Crystal; Space group; Theory; Theoretical band gap [eV]
Sr4BiSbBr2; P21/m; DFT-r2SCAN; 1.14